| formula | case | functional | remark | result |
|---|---|---|---|---|
| H2S adsorbed on Ge(100)-(2×1), with one OH and one H on each dimer, and every OH on the same side of the row | coverage 0.78 per nm², intact | ωB97M-V//r2SCAN+rVV10 | not checked against measurements | energy of adsorption, negative when adsorption is favorable -0.40 eV |
| cubic aluminum arsenide | point defect Si_i | r²SCAN | the spin is unsure; a lower state may be missing; the guest may have taken a host atom's site | no. of unpaired electrons for defect charge +4 0.0 |
| ordinary-density a-SiO2 constructed with a bond-switching algorithm | one triplet O2 molecule, at one cell's lowest site, centred 2.81 Å from the nearest atom of the undisturbed glass, closest contact O to O 2.87 Å | r2SCAN on r2SCAN+rVV10 geometries | not checked against measurements; the glass is a bond-switching model; the search can miss sites where the gas takes an electron or reacts; a structure isn't fully relaxed | E_sol (vs. free gas, < 0 if bound) -0.09 eV |
| Sc_Al–O_N pair at the 180° (10-10) domain wall in wurtzite AlN | the zigzag inversion boundary IDB*, charge +1, defect at (0.333, 0.667, 0) and (0.667, 0.333, 0) of the non-polar parent's cell, one defect per 93 Å² of wall | r2SCAN+rVV10 | not checked against measurements; uncorrected for its images' field, which can attract the wall | E_bind (defect–wall, positive when attractive) 0.090 eV; abs(ΔE) between the two domains 0.000 eV |
| gas-phase reaction SnH3(NMe2) → SnH2 + HNMe2 | - | CCSD(T)//PBE0-D3(BJ) | not checked against measurements | HTS − H_reactants at 298 K, single step 180.7 kJ mol⁻¹ |
| In-Ga-Zn oxide (amorphous, 3:1:1 metal atomic ratio) | O atom (bonded to 2 In and 2 Zn; to 3 In and 1 Zn without the defect; 3.66 Å from the defect) at an O vacancy (charge 0; the missing O was bonded to 4 In; nearest metals In at 1.9 Å, In at 2.0 Å, In at 2.6 Å, In at 2.6 Å and In at 3.6 Å) | r²SCAN | such values missed their lab check; a learned potential made the glass | electric quadrupole coupling constant C_Q of the O-17 nucleus -2.37 MHz; EFG tensor asymmetry 0.24 |
| gas-phase dissociative ionization e⁻ + SiMe3(iBu) → SiMe2(iBu)⁺ + CH3 + 2 e⁻ | - | r2SCAN-D4//ωB97X-D3(BJ) | not checked against measurements | thermochemical threshold at 0 K 9.60 eV |
| Si site occupied by La in a stack of amorphous SiO2 between two TiN(001) contacts with an extra 1.7 O per nm² | 2.9 Å from the electrode's outer plane at interface 1, at a site bonded to 1 N + 3 O, 8.6×10¹³ per cm² | HSE | one site in one model; the defect moves or rebonds away from this site; a hybrid's energy for a metal is a doubtful reference; not checked against measurements | formation energy at the electrode's Fermi level (against double hcp La and Si) -1.84 eV |
| the gas-phase dissociation LaMe2 → LaMe + CH3 | - | ωB97M-V//ωB97X-D3(BJ) | not checked against measurements | D_0 2.51 eV |
| Si(100)-(2×1) surface made up of H–Si–Si–NH2 dimers with all NH2 groups on one side of the row | band of the Si-N stretch of NH2 bonded to Si (mixed with the motion of the slab's own bonds; 3 modes per cell) at the reacting site before the step N-H* + MoO2Cl2 → N-MoO2Cl* + HCl, 1.2 nm² cell | rev-vdW-DF2 | - | mean length of the bonds involved in the stretch 1.758 angstrom |
| carbon-doped oxide (SiCOH) with one CH3 for every three Si (amorphous Si30C10O55H30 model) | one CO molecule, at one cell's lowest site, centred 3.03 Å from the nearest atom of the undisturbed glass, closest contact C to H 2.91 Å | rev-vdW-DF2 on r2SCAN+rVV10 geometries | not checked against measurements; the glass is a bond-switching model | E_sol (vs. free gas, < 0 if bound) -0.22 eV |
| FSG (SiOF) with 7 at.% F (modeled as Si36F8O68) | one H2O molecule, at one cell's bottleneck, in a ring of 11 Si and 11 O atoms, centred 1.96 Å from the nearest atom of the undisturbed glass, closest contact H to O 2.30 Å | PBE0-D3(BJ) on r2SCAN+rVV10 geometries | not checked against measurements; the glass is a bond-switching model | percolation barrier for permeation through the glass, measured from the free gas 0.06 eV; energy barrier for diffusion along the easiest path through the glass (highest point minus lowest-energy site) 0.48 eV |
| Si–Si bond cleavage by water in the Si cluster model Si(OH)3-SiH3 in the aqueous phase | no further explicit waters, etchant at 1 mol/L, direct path with no adduct | ωB97M-V/SMD//B3LYP-D4 | this method missed its lab check; the change with temperature is unreliable | free energy of activation ΔG_act (80 °C, max. rise from reactants or any prior minimum) 151.6 kJ mol⁻¹; log10 k (Eyring, per bond, k in s⁻¹, 80 °C, pure water) -9.5; free energy of activation ΔG_act (160 °C, max. rise from reactants or any prior minimum) 158.6 kJ mol⁻¹; log10 k (Eyring, per bond, k in s⁻¹, 160 °C, pure water) -6.2 |
| isolated system of one neutral iron atom and one neutral cadmium atom | lowest electronic state found, relative to the separate atoms | scalar-relativistic MP2 | not checked against measurements | energy relative to the separated atoms at R = 1.6 Å 12.04 eV; energy relative to the separated atoms at R = 1.8 Å 4.860 eV; energy relative to the separated atoms at R = 2 Å 1.753 eV; energy relative to the separated atoms at R = 2.2 Å 0.503 eV; energy relative to the separated atoms at R = 2.4 Å 0.100 eV |
| second intermediate in the aqueous cleavage of the Si-O bond of Si(OSiH3)3-OH (a cluster model of SiO2) by NH2OH (by its O) | 3 further explicit waters, etchant at 1 mol/L, associative path; at this point: adduct | ωB97M-V/SMD//B3LYP-D4 | - | Wiberg index of the scissile Si–O bond to the leaving group 0.42; IAO charge on the central Si atom 1.86 e; IAO atomic charge on the departing O atom -0.73 e |
| Mg on Zn's site with added H near the interface of amorphous HfO2 on amorphous InGaZn4O7 | 2.3 Å into the amorphous InGaZn4O7 from interface 1 | HISS | one site in one model; not checked against measurements | E_bind of H (isolated-atom reference, positive = stable against loss of the atom), EF at the amorphous InGaZn4O7 VBM 6.25 eV; E_bind of H (isolated-atom reference, positive = stable against loss of the atom), EF at mid-gap of amorphous InGaZn4O7 4.55 eV; energy released on binding a free H atom, with the Fermi level at the conduction-band minimum of amorphous InGaZn4O7 2.85 eV |